Computed values

PBEsol predicts that V₈AlGe₂ (space group C2/m) has a formation enthalpy of -0.26 eV per atom. r2SCAN+SOC predicts that V₅Se₄ (space group I4/m) (remark: doubtful: it includes the strain energy of another functional's geometry) has a formation enthalpy of -0.73 eV per atom. PET-OMAD-S (machine-learned potential) predicts that Ca₃Mg₄Sc (space group P4/mmm) has a formation enthalpy of -0.06 eV per atom. PBEsol gives Cu₂GaAsSe₄ (space group I4̄2m) a formation enthalpy of -0.19 eV per atom. SCAN+rVV10 gives Ca₂CoCuO₄ (space group Cmmm) (remark: doubtful: it includes the strain energy of another functional's geometry) a formation enthalpy of -2.06 eV per atom. r²SCAN gives Sr2MnCu3As4 (space group P-4m2) (remark: not the ground state) a formation enthalpy of -0.67 eV per atom. PBEsol predicts that LaZnGa3 (space group P21/m) has a formation enthalpy of -0.47 eV per atom. AM05 predicts that ordered Zn₀.₅Cd₀.₅Se (space group Pmn2₁) (remark: doubtful: it includes the strain energy of another functional's geometry) has a formation enthalpy of -0.57 eV per atom.